DFT results

At the HSE06 level, MnO3Si(110) surface (#60) (outermost layer O, subsurface Mn, from the bulk band edges) shows an ionization energy of 6.91 eV. According to HSE06, B4BaO12Sb2(001) surface (#15) (outermost layer half a plane of Sb, subsurface O, from the bulk band edges) has an electron affinity of 2.57 eV. According to r2SCAN+rVV10, In3Te4 (#166) has an exfoliation energy of 17.9 meV/Å², an exfoliation energy of 41 meV/atom, a layer states at Fermi level of 0.19 per eV per atom, a layer work function of 5.09 eV and a layer thickness between outermost nuclei of 10.53 Å. At the r2SCAN+U level, LaNiO4(011) surface (#2) (outermost layer O, subsurface LaNi, from the bulk band edges) shows an electron affinity of 4.17 eV. At the r2SCAN with HSE06 band edges level, vanadium incorporated on the tin sublattice in P4SiSnZn2 (#82) (in the growth regime where the defect forms most readily) shows a formation energy with Fermi level at valence band top (charge +1) of 1.40 eV, a formation energy with Fermi level at valence band top (charge 0) of 1.48 eV, a formation energy with Fermi level at valence band top (charge -1) of 2.22 eV and a formation energy with Fermi level at valence band top (charge -2) of 4.45 eV. At the r²SCAN level, a neutral Hf vacancy in Ba2Hf7O16 (R-3) (site 18f at 0.0 0.37 0.88, Hf-rich) shows a change of net moment of 0.0 μB. According to r2SCAN with HSE06 band edges, the oxygen self-interstitial (O(i)) in Bi2Mg4O9 (#165) has a zero phonon line (electron capture at charge +1) of 1.56 eV and a relaxation energy (electron capture at charge +1) of 1.06 eV. According to r2SCAN+rVV10 with HSE06 band edges, In vacancy in CdInPS (R3m) (in the growth that favours it most) (remark: further charges may be stable) has a formation energy with Fermi level at valence band top (charge -3) of 7.01 eV. According to r2SCAN with HSE06 band edges, magnesium on the titanium site (Mg(Ti)) in tetragonal Mg2O4Ti (remark: further charges may be stable) has an emission width at 300 K (electron capture at charge -1) of 0.68 eV. According to r²SCAN, ordered Hf1.5Zr1.5In(001) surface (#47) (outermost layer HfZr, subsurface ZrIn and, on the other side, outermost layer ZrIn, subsurface 2 Hf) has a mean surface energy of 1.74 J/m² and a mean tensile surface stress averaged over directions of 2.0 N/m. At the r²SCAN level, CuAu-ordered GaAs0.5P0.5(112) surface (outermost layer Ga2AsP, subsurface Ga2AsP, from the bulk band edges) shows an ionization energy of 5.28 eV. According to HSE06, Mg on Si's site next to a vacancy of C in 4H-SiC (P63mc) (remark: at or just beyond a band edge in HSE06) has a transition level above valence band (+2/+1) of -0.08 eV and a transition level below conduction band (+2/+1) of 3.22 eV. According to r²SCAN, AuSi3Sr(001) surface (#107) (outermost layer Sr, subsurface Si and, on the other side, outermost layer Au, subsurface 2 Si) has a mean surface energy of 1.12 J/m² and a mean tensile surface stress averaged over directions of -0.3 N/m. According to r²SCAN, C5NbZr5(001) surface (#12) (outermost layer half a plane of Zr, subsurface ZrC) has an outer atoms move out from slab middle (Zr) of -0.19 Å. According to r2SCAN with HSE06 band edges, fluorine incorporated on the oxygen sublattice (F(O)) in Ruddlesden-Popper O4Sr2Ti (Wyckoff position 4e (0, 0, 0.16), at the chemical potential limit most favorable to the defect) (remark: Its formation energy is below zero at every Fermi level, so either the crystal takes up this defect in bulk, or a competing phase that would limit it isn't listed) has a formation energy with Fermi level in mid gap of -1.93 eV. At the r2SCAN+rVV10 level, the (10-10) surface of CaAgSb (P63mc) (ending in AgSb over 2 Ca, from the bulk band edges) shows an ionization energy of 4.16 eV.